Calculations on the (11-20) surface of TaNbC2 in R-3m (9.4 Å film) with PBE (remark: doubtful: it includes the strain energy of another functional's geometry) yield a surface energy of 3.18 J/m2.
With PBEsol, we obtain for TaGeSi in P3212 a lattice constant a of 4.856 Å, a lattice constant c of 6.653 Å, a density of 10.33 g/cm³, a mean distance to the nearest neighbour of 2.612 Å and a shortest distance between two atoms of 2.602 Å.